{"compound": "GaScAlBN4", "space_group": "Aem2", "method": "HSEsol", "theoretical band gap [eV]": 3.9}